| Crystal | Symmetry | Theory | Remark | Result |
|---|---|---|---|---|
| In$_{4}$MnPd$_{5}$ | P4/mmm | r2SCAN | not the ground state | bulk modulus B$_{0}$ 134 GPa |
| Ag$_{2}$BiLaO$_{2}$Se$_{2}$ | P4mm | PBEsol | - | electron effective mass m* 0.17 m0 |